Simulation summary

crystal	symmetry	system	theory	remark	result
gaseous OsOF3	-	name: trifluorooxoosmium	ωB97M-V without VV10//ωB97X-D3(BJ)	not checked against measurements	mean static electronic polarizability 6.39 Å³
a-In–Ga–Zn–O with cation ratio In:Ga:Zn = 1:3:2	-	O atom (neighbours Ga at 1.85 Å (which has 4 O), Ga at 1.87 Å (4 O), Zn at 2.14 Å (3 O), Zn at 2.31 Å (4 O); 2.53 Å from the defect) at an O vacancy (charge 0; the missing O was bonded to 1 Ga and 3 Zn; nearest metals Zn at 1.4 Å, Ga at 1.6 Å, Zn at 2.0 Å, Zn at 2.0 Å and Ga at 3.1 Å), broadened by 1 eV, energy scale aligned to the experimental peak of ZnO	LAK with a full core hole on r²SCAN geometries	such values missed their lab check; a learned potential made the glass	onset of the O K-edge absorption (where the cross-section reaches 0.25 Mb) 532.80 eV; centroid of the O K-edge absorption (over 528 to 548 eV) 538.41 eV; peak energy of the O K-edge absorption (1st of 2 peaks) 535.2 eV; peak energy of the O K-edge absorption (2nd of 2 peaks) 546.9 eV
(110) twin boundary in B20 CoSi	-	-	LDA + Landauer transport	the same calculation in r2SCAN missed its lab check on pure metals' clean boundaries; a lower structure may exist; sensitive to the cell, as the crystal has few channels; may not be converged; its magnetic state is unsure	specific resistance of one spin channel alone (spin up) 34.3 fΩ m²; specific resistance of one spin channel alone (spin down) 46.6 fΩ m²
amorphous indium-zinc oxide (1:1 In:Zn)	-	metal with a share of the trapped electrons at an O vacancy (charge 0)	HSE06 on r²SCAN geometries	such values missed their lab check, which had only other elements; a learned potential made the glass; some sites may ionize in a larger cell; some sites aren't minima in HSE06; some sites include a lasting rearrangement of the glass	size of the quadrupole coupling C_Q of ¹¹⁵In (mean over the 4 sites where it's bonded to 5 O) 194 MHz
the gas-phase reaction CH3CH2SH + cyclo[OSiH2OSiH2OSiH2OSiH2] → CH3CH2SSiH2OSiH2OSiH2OSiH2OH	-	second reactant: a molecular model of a siloxane ring of four Si; surface modeled: silica	PW6B95-D3(BJ)//ωB97X-D3(BJ)	not checked against measurements	reaction enthalpy at 298 K 36.5 kJ/mol
wurtzite CdS	P63mc	Al on Cd's site, in the growth that favours it most, with chemical potentials relative to the elements of -0.9 eV for Al and 0 eV for Cd	r²SCAN+rVV10 with HSE06 band edges + a hydrogenic model with r²SCAN's band mass	not checked against measurements	formation energy with Fermi level at valence band top (charge 0) 0.45 eV
β-Ga2O3	C2/m	interstitial Ga, charge +1	DFT (r2SCAN)	such values missed their lab check	initial-state O 1s binding-energy shift from the perfect crystal (one atom 4.7 Å from the defect's centre) 0.74 eV
initially unpassivated, dimerized silicon (100) in the buckled p(2×2) structure, after taking up 1.7 HBr per nm² by adsorption	-	removal of one surface atom as SiBr(g), lateral cell area of 1.18 nm²	HSE06//r²SCAN+rVV10	not checked against measurements; an upper bound	removal energy (at the easiest site found, with any ligands taken from the surface) 6.04 eV